formula, symmetry, system, method, remark, magnetic moment per atom [μB per atom], measured
Mn3WO6, R-3, -0.5% uniaxial strain along [11-20], DFT (LDA), not the ground state, 1.5, -
Fe2InTaO6, "R3, no. 146", -, DFT-r2SCAN, "doubtful: the run may have ended in a false, metastable or unconverged electronic or spin state", 0.0, -
Mn4Ir3PtSn4, P-43m, spins tetrahedral, DFT-r2SCAN, -, 0.0, -
ordered Sr0.5Ca0.5Mn4As2, "P2/m, no. 10", -, DFT-PBEsol, doubtful, 0.2, -
Mn2RuZnC, "P4/mmm, no. 123", at the lattice parameters of Mn2CoZnC, DFT-PBEsol, -, 0.8, -
rhenium(VI) fluoride, "R-3, no. 148", -, SCAN+rVV10, -, 0.1, -
orthorhombic yttrium orthochromite, -, [100] axis strained uniaxially by +0.8%, DFT-r2SCAN, not the ground state, 0.6, -
MnFe4Pt3Pd4, "Pmmm, no. 47", under +4.5% shear between [100] and [010], v2-sregTM, not the ground state, 1.5, -
TiNb2Mn3, P4/mmm, -, LDA+SOC, -, 0.0, -
CoAg6, "R-3m, no. 166", -, vdW-DF-C09, -, 0.2, -
NpSn3, Pm-3m, +1.5% biaxial strain in the (001) plane, DFT-HSE06, -, 0.0, -
Cr2Ir2Co2GaSi, P-4m2, -, DFT (LDA), -, 0.9, -
CsMn4O5F, "P-4m2, no. 115", -, PBE+U, -, 0.0, -
L10 FeNi, -, "ε = +2.4% along [001], all other strain components zero", r2SCAN-L, -, 1.7, "unstrained Fe0.5Ni0.5 (alloy, Fm-3m): saturation moment per atom 1.56 μB (single crystal, 300 K, disordered, volume magnetization)"
CoNiAgCu, Pmm2, -1% uniaxial strain along [001], DFT (LDA), -, 0.5, -
NaBaVF6, "P312, no. 149", -, sX-LDA, -, 0.2, -